Calculated properties

According to r2SCAN, SrOs2O6 (space group P-31m) has a formation energy of -1.57 eV per atom.

According to rev-vdW-DF2, a sheet of Sb2SeTe2 (space group P-1) (1 layer) has a formation energy of -0.11 eV per atom.

According to PBEsol+DMFT, Co2GaAl (space group Fm-3m) has a largest lasting moment of a d shell in the paramagnet of 0.173 μB, a largest instantaneous moment of a d shell of 1.341 μB and a mass enhancement of the quasiparticles of 1.436.

According to PBEsol, a neutral Pt vacancy in a sheet of SnPt2O6 (27-atom cell, from the pure elements) has a formation energy of 4.35 eV.

At the r2SCAN+rVV10 level, trigonal Pt1 Se6 Ti2 (space group P-31m) shows a density of 6.290 g/cm³, a mean distance to the nearest neighbour of 2.541 Å, a lattice constant a of 6.137 Å, a lattice constant c of 6.189 Å and a mean distance from Ti to its 6 nearest neighbours of 2.554 Å.

At the r2SCAN level, tetragonal In1 Nb2 Pd9 (space group P4/mmm) shows a lattice constant a of 3.954 Å and a lattice constant c of 11.95 Å.

At the HSE06 level, the (100) surface of Cu3Ge (space group I4/mmm) (7.3 Å film) shows a work function of 4.48 eV. As measured, Cu3Ge (ε1, orthorhombic, Pmmn) has a work function of 4.47 eV (film, epitaxial on c-plane sapphire, average, calibrated against HOPG, KPFM).

According to vdW-DF-cx, orthorhombic Ir2 Si3 Ti3 (space group Cmcm) has a density of states within about 0.4 eV of the Fermi level of 0.661 states/eV per atom.

According to HSE06, Ba substituting for K (site 2 of 2) in K2SrSnCl6 (space group R3) (1 in 6) has a calculated widest gap near the Fermi level of 2.392 eV, a calculated gap between filled and empty levels of 1.998 eV, a net spin moment of the cell of 1 μB and a largest spin moment on one atom of 0.378 μB.

At the r2SCAN+D3(BJ) level, orthorhombic Br1 I1 S2 Sc2 (space group Pmm2) shows a formation energy of -2.16 eV per atom.

At the BEEF-vdW level, a (100)-cut slab of Au2 Ba1 In1 Sn1 (around 9 Å in thickness) (remark: doubtful) shows a density of states within about 0.2 eV of the Fermi level of 0.482 states/eV per atom.

At the PBEsol level, Pd-site Ni (site 1 of 4) in tetragonal Al2 Bi1 Pd9 (space group P4/mmm) (substituted fraction x = 1/36) shows a density of states within about 0.4 eV of the Fermi level of 0.582 states/eV per atom.

According to SOGGA, tetragonal Ba1 In1 Mg1 Pt2 (space group I-4m2) (remark: doubtful: it includes the strain energy of another functional's geometry) has a formation energy of -0.64 eV per atom.

According to BLYP+D3(BJ), rhombohedral Ca1 H1 Sb1 Zn1 (11-20) (space group R3m) (6.4-Å-thick slab) has an ionization energy of 3.84 eV.

At the PBEsol+D3(BJ) level, CdZn2STe2 (space group P3m1) shows a hole mass (harmonic mean over directions) of 0.200 m_e.

At the r2SCAN level, O-site N (site 8 of 8) in monoclinic Nb1 O10 Ta3 (space group Cm) (5% N-doped) shows a lattice constant a of 7.675 Å, a lattice constant b of 7.733 Å, a lattice constant c of 6.854 Å, a mean distance from the doped site to its 2 nearest neighbours of 1.950 Å and a change in volume per atom of 0.606 %.